Al3 Ir1 (P63/mmc), isolated [2-1-10] nanowire with a diameter of 1.6 nm, made, 56 atoms per repeat, as Al42Ir14, 300 K, current along the wire
functional: PBEsol + non-self-consistent spin-orbit coupling on rescaled r2SCAN geometries
remark: not checked against measurements; partly reconstructed from the ideal cut; a slightly lower magnetic state may exist
ballistic conductance: 7.75 G₀
area-specific ballistic conductance G_bal/A: 0.300 ×10¹⁵ S/m²
specific ballistic conductance (G/A) divided by its bulk value: 1.12
bulk-normalized conductivity (CRTA, same τ as bulk): 0.746

bare bixbyite In2O3(111), F atom (bonded to Mo, and to In of the surface; one of 2 alike) of intact adsorbed MoF6, coverage 0.56 per nm²
functional: r2SCAN+rVV10
remark: partly dissociated, with a bond stretched by over 18%; at best metastable, as a reacted form is lower; a bond of the surface opens
length of the F–Mo bond: 2.18 angstrom
F(adsorbate)-In(surface) bond distance: 2.17 angstrom
vertical position with respect to the top non-H surface atom prior to adsorption: 0.6 angstrom